Computed values

Calculations on monoclinic Ni3Sn4 (C2/m) with TASK (remark: not checked against measurements) yield a Sharvin conductance per unit area through the (001) plane of 0.488 ×10¹⁵ S/m², a Sharvin conductance per unit area through the (100) plane of 0.411 ×10¹⁵ S/m², a Sharvin conductance per unit area through the (010) plane of 0.627 ×10¹⁵ S/m², a Sharvin conductance per unit area through the (110) plane of 0.607 ×10¹⁵ S/m², a Sharvin conductance per unit area through the (101) plane of 0.430 ×10¹⁵ S/m² and a Sharvin conductance per unit area through the (011) plane of 0.606 ×10¹⁵ S/m².